According to GGA-PBEsol, the tetragonal Al₂CoIr (1 1 0) surface [P4/mmm, tetragonal] (10.3 Å thick) has a work function of 5.04 eV.
At the HSE level, a (001) thin film of Ga₂PtLa (ca. 9 Å thick, in the ordered crystal's own setting, outermost Ga sites occupied by In) shows a work function of 4.25 eV.
According to HSE, the (100) surface of CaMgGa3 [I-4m2] (4.2 Å film) has a work function of 3.32 eV.
At the HSE12 level, the tetragonal ordered PdIn₀.₇₅Al₀.₂₅ (1 1 0) surface [P4/mmm, tetragonal] (8.9 Å thick) shows a work function of 4.56 eV.
At the r2SCAN+D3(BJ)-ATM level, the hexagonal AlB₂ (10-11) surface [P6/mmm, hexagonal] (14.2 Å thick) (remark: doubtful) shows a work function of 4.37 eV.
According to r²SCAN, the tetragonal Ga₄Rh₅Fe (1 0 1) surface [P4/mmm, tetragonal] (11.7 Å thick) has a work function of 4.14 eV.
At the r²SCAN level, the trigonal CuCoRhIr (11-20) surface [P3m1, trigonal] (6.6 Å thick) (remark: doubtful) shows a work function of 4.52 eV.
According to DFT-LDA, a (0001) thin film of Mo₂Ti₃ (t_film ≈ 9 Å, surface ∥ parent {111}_cubic, outermost Ti → V) (remark: doubtful) has a work function of 4.42 eV.
At the HSE level, the orthorhombic TaZr₃Si₂ (1 1 0) surface [Fmm2, orthorhombic] (11.3 Å thick) shows a work function of 3.41 eV.
According to HISS, the orthorhombic Ni₃CoFe (0 0 1) surface [Cmcm, orthorhombic] (6.9 Å thick) (remark: doubtful: the run may have ended in a false, metastable or unconverged electronic or spin state) has a work function of 4.21 eV.
At the r2SCAN+SOC level, the (110) surface of HfCu4Zn4 [I4/mmm] (11.9 Å film) shows a work function of 4.51 eV.
At the optB88-vdW level, the hexagonal Al₄MgSr (10-10) surface [P6/mmm, hexagonal] (8.0 Å thick) (remark: doubtful) shows a work function of 4.62 eV.
At the DFT-LDA level, the (101) surface of CaLaCo4Ge4 [P4/mmm] (14.8 Å film) shows a work function of 4.40 eV.
At the BEEF-vdW level, a 2D sheet of monoclinic SnVSSe₃ [Pm, monoclinic] (1 monolayer) shows a work function of 5.79 eV.
According to GGA-PBEsol, the rhombohedral GaCu₂RhSc₄ (10-10) surface [R-3m, rhombohedral] (4.0 Å thick) has a work function of 3.28 eV.
At the r²SCAN level, the orthorhombic Mo₂WGe₄Si₂ (0 1 0) surface [Fmm2, orthorhombic] (12.1 Å thick) shows a work function of 4.65 eV.